Computed values

GGA-PBEsol predicts that antipolar orthorhombic Pbca HfO2 with a strontium cation fraction of 6.25% and a compensating oxygen-vacancy concentration of 3.12% of O sites (+2% biaxial strain relative to the polar phase's (001) plane, lowest-energy orientation for this phase, one Hf30Sr2O62 SQS cell) (remark: not checked against measurements) has a shortest pseudocubic lattice parameter of 4.962 Å, a middle pseudocubic lattice parameter of 5.123 Å and a pseudocubic long-axis length of 5.359 Å.
r²SCAN predicts that heavily doped GaAs (F-43m) with 3.12% substitution of As by Sn ([Sn] = 6.9×10²⁰ cm⁻³) (periodic neutral impurities, r2SCAN lattice of the undoped host) has a mean stress-free linear lattice strain of 0.286 % and a linear lattice dilation per unit dopant density of 4.17 Å^3.
r²SCAN predicts that F on O's site next to a vacancy of In in bixbyite In2O3 [Ia-3] (on the In site with 6 O neighbours at a mean 2.19 Å, net spin 2 μB at charge +2 and 1 μB at charge +1) (remark: the same atoms are lower as another defect; one charge would lose its carrier to a band; such energies were too low in their lab check) has an E_em^vert (e⁻ capture, initial q = +2) of 1.01 eV.
RPBE on r2SCAN geometries predicts that Pt on Ru's site in amorphous Ru50Ta50 (mean over sites) (remark: not checked against measurements; a learned potential made the glass; only 2 sites gave a value) has an E_sub with μ_Pt and μ_Ru set to the bulk elements of -0.70 eV.
r²SCAN gives an unsupported 0.78-nm-thick nanosheet with (10-10) faces, made of tantalum disilicide (TaSi2) [P6222, no. 180] (atomic layers: 11, termination: Si on both faces, as-cut spacing to next Si layer: 0.66 Å) (remark: this method missed its lab check on elements' work functions) a work function Φ of 4.50 eV.
PBEsol on rescaled r2SCAN geometries predicts that decohesion at a (111) layer of interstitial nitrogen atoms in elemental silicon (Si) [Fd-3m, no. 227] (N areal density 1.95 nm⁻², i.e. 1 per 4 in-plane primitive cells, uncharged cell, interlayer spacing 2.36 Å at the cut) (remark: not checked against measurements; may be of another magnetic state; may depend on the slab's thickness; less certain, as the guest may lift the face's reconstruction) has a relaxed ΔW_sep per N atom (bulk-to-surface E_seg, negative if embrittling) of -1.78 eV and a relative shift of the relaxed separation work from the pure-crystal value of -19.6 %.
DD-PBE0 on HSE06 geometries gives the Be_Ga–Be_Ga complex in β-gallia [C2/m, no. 12] (charge -1, spin 1/2, on the Ga site with 4 O at a mean 1.84 Å and the Ga site with 4 O at a mean 1.84 Å, about Cs symmetry, nucleus: Be with 4 O at 1.64 to 1.81 Å, part of the defect, 1.81 Å from the atom with the most spin, mean of 2 alike) an isotropic ⁹Be HFCC a_iso of 3.12 MHz, a ⁹Be anisotropic hyperfine parameter b (A∥ = a + 2b) of -1.23 MHz, a C_Q(⁹Be) of 0.82 MHz and a spin density integrated over the atom's Voronoi cell of -0.008 electrons.
r2SCAN on HSE06 geometries predicts that the Sc_Hf–H_i complex in hafnium zirconate (HfZrO4) [Pc, no. 7] (polar orthorhombic polymorph, (001) planes occupied alternately by hafnium and zirconium, defect with net charge -1, electron spin 1/2 and symmetry close to C1) (remark: this charge is never the stable one) has a total net spin on hydrogen atoms of 0.19 electrons, a total net spin on hafnium atoms of 0.09 electrons, a total net spin on oxygen atoms of 0.27 electrons, a total net spin on scandium atoms of 0.01 electrons and a total net spin on zirconium atoms of 0.45 electrons.
RPBE gives Pd at the [001] Σ13 (510) symmetric tilt grain boundary in fcc Cu (one impurity atom per 0.98 nm²) (remark: only its sign in r2SCAN was checked against measurements) a free-surface minus interface segregation energy per solute atom (Rice-Wang, negative = embrittling), with the solute at its as-cleaved surface site of 0.32 eV.
HSE06 on r2SCAN geometries predicts that a Ga atom (bonded to 4 O at 1.84 to 1.89 Å) in amorphous 1:4:1 indium-gallium-zinc oxide (defect-free, melt-quenched sample 5) (remark: such values missed their lab check; a learned potential made the glass) has a ⁷¹Ga QCC (C_Q) of -13.2 MHz.
rev-vdW-DF2 gives the band of the O-H stretch of hydrogen-bonded OH bonded to two Hf (the higher in wavenumber of 2 such; one mode per cell) at the reacting site after the step O-H* + Si(nPr)Cl3 → O-Si(nPr)Cl2* + HCl on hydroxylated monoclinic HfO2(-111) with terminal and bridging OH densities of 2.3 and 2.3 nm⁻² respectively (supercell cross-section 1.3 nm²) (remark: the product may have lower forms) a mean bond distance of the stretching bonds of 0.997 Å.
HISS gives interstitial Cl in loosely packed, low-density amorphous InGaZnO4 (4.75 g/cm³) (E_F = E_CBM, μ = ½E(Cl2)) (remark: a learned potential made the glass; not checked against measurements) a σ(E_f) over sites, q = -1 of 0.27 eV.
r2SCAN on HSE06 geometries predicts that C on Al's site next to Zn on Al's site in α-Al2O3 [R-3c] (charge -1, spin 1/2, about C1 symmetry, nucleus: O with 1 C at 1.39 Å and 3 Al at 1.95 to 2.22 Å, 1.39 Å from the atom with the most spin) (remark: in a test radical the isotropic part was over 25% off the all-electron value) has a ¹⁷O A_iso of -23.0 MHz and a ¹⁷O dipolar hyperfine coupling T (A∥ = a_iso + 2T) of -14.3 MHz.
HSE predicts that the Ge_Zr–N_O complex in baddeleyite (zirconium oxide) (lowest-energy configuration for each charge state) (remark: its two charges lie on unlike sites or axes; a charge isn't stable at this strain; not checked against measurements) has a (+1/-1) charge transition level above the VBM at +2% biaxial strain in the (001) plane of 2.155 eV.
ωB97M-V/SMD//B3LYP-D4 with 12 explicit outer waters and a learned potential's vibrations predicts that the aqueous conversion of [Sb(H2PO4)2(OH)(H2O)] (seesaw, singlet, ligand bound by 2 phosphoryl O, protonated at phosphoryl O ×4) to [Sb(H2PO4)2(OH)(H2O)2] (square pyramidal, singlet, ligand bound by 2 phosphoryl O, protonated at phosphoryl O ×4) (balanced by liquid water; ligand, in any protonation state: phosphate) (remark: not checked against measurements; unsure by about 10 kJ/mol) has a ΔG° at 25 °C of 3.0 kJ mol⁻¹.
r²SCAN gives Ga hopping along the Rh/TiN coincidence interface (Rh(111) ∥ TiN(111), Ti-terminated) (commensurate 16:13 interface supercell, rotated 13.9°, TiN strained -0.4%/-0.4%) (remark: this method missed its lab check; an idealized interface; metastable, as the host can rebuild around the defect) an activation energy for migration of the Ga–vacancy pair on Rh sites along [-101] of 1.71 eV and an activation energy for migration of the Ga–vacancy pair on Rh sites along [1-21] of 1.71 eV.
LAK on r2SCAN geometries gives a Ga atom (bonded to 5 O; 2.61 Å from the defect) at an O vacancy with one H 2.4 Å away (charge -1; as H on metal; the missing O was bonded to 1 In and 2 Ga; the metals nearest to the vacant site are Ga at 1.3 Å, In at 1.9 Å, Ga at 2.2 Å, Ga at 3.6 Å and In at 3.6 Å) in amorphous In-Ga-O with In:Ga = 1:1 (remark: such values missed their lab check; a learned potential made the glass; metals trap two of the electrons, and in HSE06 such forms are almost never as stable as charge +1) a ⁷¹Ga QCC (C_Q) of -20.5 MHz.
r2SCAN+rVV10 gives the reaction O-AlMe2* + iPrOH → O-AlMe(OiPr)* + CH4 (co-reactant's ligand exchange; following O-H* + AlMe3 → O-AlMe2* + CH4; the grafted Al is bonded to one O and one OH of the surface) on α-cristobalite SiO2(101) at a hydroxyl coverage of 4.9 nm⁻² (one OH per silanol Si) (slab area 1.63 nm² per cell) a highest occupied level of the slab relative to the vacuum level after the reaction and removal of any gaseous product of -7.46 eV, a post-reaction slab LUMO (vs. vacuum, any volatile product removed) of -1.16 eV and an outward dipole moment change Δμ per cell after the reaction step, relative to the surface before it, excluding any gas-phase product of 0.61 e Å.
GGA-PBEsol predicts that dipalladium silicide (Pd2Si) [P-62m, no. 189] (Fe2P prototype, [10-10] tensile loading, all other stresses zero) (remark: past the first instability in r2SCAN) has a true tensile stress at 5% strain of 4.94 GPa, a true tensile stress at 7.5% strain of 7.06 GPa, a true tensile stress at 10% strain of 8.24 GPa, a true tensile stress at 12.5% strain of 9.52 GPa, a true tensile stress at 15% strain of 10.8 GPa and a true tensile stress at 17.5% strain of 12.4 GPa.
rev-vdW-DF2 predicts that the reaction Rh(hfac)(CO)2* → Rh(CO)2* + hfac* on Rh(211) precovered with 4.5 Si per nm² (1.78 nm² cell, hfac: hexafluoroacetylacetonate) (remark: DFT didn't follow the whole path) has a TS Rh···O distance (bond cleavage) of 3.15 Å, a magnitude of the TS imaginary frequency with the slab atoms held fixed of 79 cm^-1, a Bader charge on the adsorbate in the transition state (net) of -2.89 e and a zero-point energy correction to the forward activation energy of -0.04 eV.
r²SCAN gives the 14 non-hydroxyl O atoms (those within 4 Å of the defect) at interstitial H (charge +1; as a hydroxyl; nearest metals Zn at 2.3 Å, In at 2.6 Å, Ga at 2.8 Å, Zn at 2.9 Å and Ga at 2.9 Å) in amorphous 1:3:2 indium-gallium-zinc oxide (remark: not checked against measurements; a learned potential made the glass; includes a lasting rearrangement of the glass; without the cell's charged background, about 0.2 eV higher per unit of positive charge) a mean O 1s ΔBE (initial state, same atoms, defective minus defect-free) of -0.08 eV.
r2SCAN+rVV10 gives the etch step (*Ge)(*GeF)2GeF + HCl(g) → (*Ge)(*GeF)GeClF + *GeHF (HCl breaking the Ge-Ge chain bond) on F-terminated Ge(110) (one F per surface Ge atom) (supercell cross-section 1.36 nm²) a μ_⊥(TS) − μ_⊥(initial surface) per cell, positive toward the vacuum of 0.30 e Å, a q_Hirshfeld(reacting Cl, TS) of 0.10 e, a q_Hirshfeld(reacting H, TS) of 0.04 e and a change in outward dipole moment per cell from the initial surface to the adsorbed products of 0.11 e Å.
HISS predicts that N-on-O substitution close to the Al2O3/GaN(0001) heterointerface (GaN(000-1)/a-Al2O3, N face, interface 2, 1.1 Å into a-Al2O3, site coordinated by 3 Al) (remark: one site in one model; shallow levels aren't counted) has a thermodynamically stable charge state for E_F at the GaN valence band maximum of 1 e and a stable charge state for the Fermi level at the GaN conduction band minimum of -1 e.
LC-ωPBE-D3(BJ)/SMD//B3LYP-D4 gives the reaction of Si(OSiH3)2(SiH3)-H with water, assisted by H3PO4, in aqueous solution that breaks the Si-H bond (a cluster representing silicon's native oxide) (with 3 extra explicit water molecules and 1 M etchant, via an associative route) (remark: this method missed its lab check; the change with temperature is unreliable) a log10 k (Eyring, per bond, k in s⁻¹, 80 °C, 1 M etchant) of -4.0 and a log10 k (Eyring, per bond, k in s⁻¹, 160 °C, 1 M etchant) of -3.0.